Crystal, Symmetry, Case, Method, Remark, Result
CoRuNi16, C2/m, -, PBEsol, -, mean density of states in a window of roughly ±0.4 eV centred on EF 1.409 states/eV per atom; spin polarisation in the vicinity of the Fermi level -50.35 %; largest atomic spin magnetic moment 1.914 μB
Ba₄Ru₂SO₇, C2/m, -, r2SCAN, -, ΔEf -2.03 eV atom⁻¹
HfTi₂S₆, C2/m, -, rev-vdW-DF2, -, ΔEf -1.54 eV atom⁻¹
MgCdCo₂Te₄, I4̄m2, -, PBEsol, -, ΔEf -0.06 eV atom⁻¹
Pt2Ni3Ge4, P3m1, -, HSE06, -, mean density of states in a window of roughly ±0.2 eV centred on EF 0.346 states/eV per atom
Mg₈S₅Se₂Te, P3m1, -, rMS-RPBEl, -, orientationally averaged effective hole mass (harmonic average) 0.480 m₀
HfZrSiO6, I4mm, -, MACE-MPA-0 (machine-learned potential), without LO-TO splitting, highest optical phonon frequency at Γ 725 cm⁻¹
Ag₂CoI₄, P4̄2m, ferromagnetic alignment, TM, -, largest atomic spin magnetic moment 2.393 μB
Ba2NiN2, I4/mmm, -, HSE06, doubtful: it includes the strain energy of another functional's geometry, ΔEf -0.57 eV atom⁻¹
CdHgZn₂Te₄, Cm, -, PBEsol, -, frequency of the lowest Γ-point optical mode (negative values denote imaginary frequencies) 22.19 cm⁻¹
Mg3Au2Zn, Cmmm, -2% uniaxial strain along [010], SevenNet-l3i5 (machine-learned potential), -, strain energy Es 0.808 meV per atom; σ_uniaxial (tensile > 0) -0.739 GPa
Mn₂Pd₈Ga, C2/m, -, r2SCAN, not the ground state, total magnetic moment per atom 0.86 μB/atom